Computed values

compound, symmetry, system, method, "optical gap (first bright exciton, SOC-corrected) [eV]"
orthorhombic hafnium titanium oxide Hf2TiO6, Pbcn, gap: G0W0, "derived from HSE06, and from the Bethe-Salpeter equation (on r2SCAN's bands, from G0W0's gap), with any spin-orbit correction", 4.71